[HISS] monoclinic hafnia (#14), nearest-neighbor H_i–H_i pair, spin-polarized, total moment 1 μB at charge state +1 and 0 μB at charge state 0, not the lowest-energy structure but a metastable one at charge state +1 (remark: one charge is never the lowest (negative U); one vibration describes it poorly; the host also self-traps holes; such barriers missed their lab check, and real ones can be far lower): classical activation energy for hole capture at charge 0, from the CC diagram = 0.05 eV